First-principles data

trigonal LiCeCuP2 (space group No. 156) | r2SCAN | average Bader volume of Li: 3.2 Å3 | average Bader volume of Ce: 19.1 Å3 | average Bader volume of Cu: 15.3 Å3 | average Bader volume of P: 26.5 Å3
monoclinic Mo3Al8 (space group No. 12) | r2SCAN | 11 component of the elastic stiffness tensor in Voigt notation: 318 GPa | 12 component of the elastic stiffness tensor in Voigt notation: 88.3 GPa | 13 component of the elastic stiffness tensor in Voigt notation: 58.4 GPa | 22 component of the elastic stiffness tensor in Voigt notation: 271 GPa | 23 component of the elastic stiffness tensor in Voigt notation: 111 GPa | 33 component of the elastic stiffness tensor in Voigt notation: 280 GPa
Ga3Sn (space group Fm-3m) | r2SCAN | ε″ (interband, 0.5 eV): 111 | ε″ (interband, 0.75 eV): 32 | ε″ (interband, 1 eV): 38 | ε″ (interband, 1.25 eV): 63 | ε″ (interband, 1.5 eV): 48 | ε″ (interband, 2 eV): 18
orthorhombic KLiNp2Te4 (space group No. 63) | r²SCAN+rVV10 | Vzz at the K nucleus: 0.79 ×10²¹ V/m² | (Vxx − Vyy)/Vzz at the K site: 0.43 | size of the K NMR quadrupolar coupling CQ: 1.15 MHz | highest nuclear quadrupole resonance frequency of potassium: 0.591 MHz | Vzz at the Li nucleus: -0.048 ×10²¹ V/m² | (Vxx − Vyy)/Vzz at the Li site: 0.56
Hf2NbZn2 (space group C2/m) | r2SCAN | shortest Zn–Zn distance: 2.64 Å | dNN(Nb–Zn): 2.73 Å | dNN(Hf–Nb): 2.82 Å
IrZnGa4 (space group I4/mcm) | r2SCAN | computed Eg^SOC: 0.00 eV
triclinic C8H15N3O2S (space group No. 2) | r²SCAN + SOC | r2SCAN band gap with spin-orbit coupling: 3.32 eV
orthorhombic NiPtCu (space group No. 44) | r2SCAN | Ni 3d orbital occupancy per atom: 8.7 | nickel 3d band centre (filled states only, Fermi level at zero): -2.20 eV | Pt 5d orbital occupancy per atom: 9.1 | platinum 5d band centre (filled states only, Fermi level at zero): -3.61 eV | Cu 3d orbital occupancy per atom: 9.7 | copper 3d band centre (filled states only, Fermi level at zero): -2.77 eV
orthorhombic Ta5Ru6Cu (space group No. 71) | r2SCAN | ε″ (interband, 0.5 eV): 62 | ε″ (interband, 0.75 eV): 50 | ε″ (interband, 1 eV): 34 | ε″ (interband, 1.25 eV): 34 | ε″ (interband, 1.5 eV): 31 | ε″ (interband, 2 eV): 23
orthorhombic ZrRuB4 (space group No. 55) | r2SCAN | volume: 9.5 Å^3/atom
TlAl3(BO3)4 (space group R32) | r2SCAN | average Bader volume of Tl: 15.0 Å3 | average Bader volume of Al: 3.2 Å3 | average Bader volume of B: 1.4 Å3 | average Bader volume of O: 12.4 Å3
Rb3Cd2FeCl9 (space group C2/m) | r²SCAN+U+rVV10 shifted to the HSE06 gap | direct-transition absorption onset at α = 1 × 10⁴ cm⁻¹: 4.15 eV | computed absorption onset energy minus bandgap: 1.40 eV | direct-transition absorption onset at α = 10 × 10⁴ cm⁻¹: 4.63 eV | optical absorption coefficient for vertical transitions at a wavelength of 589 nm: 0.00 per μm | theoretical maximum power conversion efficiency of a 0.5 μm thick solar cell from direct absorption: 0.1 %
L21 Fe2CrGa | r2SCAN | dNN(Fe–Cr): 2.51 Å | dNN(Fe–Ga): 2.51 Å
monoclinic Rb2KUBr8 (space group No. 10) | r²SCAN+U | uranium site moment: 1.27 μB
TaNi2Zn (space group Fm-3m) | r2SCAN | 11 component of the elastic stiffness tensor in Voigt notation: 246 GPa | 12 component of the elastic stiffness tensor in Voigt notation: 190 GPa | 44 component of the elastic stiffness tensor in Voigt notation: 91.5 GPa
Bi2MgRuO6 (space group P21/c) | r2SCAN | effective mass of holes at 23° to the bc-plane normal: 6.0 mₑ | hole effective mass along b: 17 mₑ | hole effective mass mh* at 3° to the [10−1] axis: 26 mₑ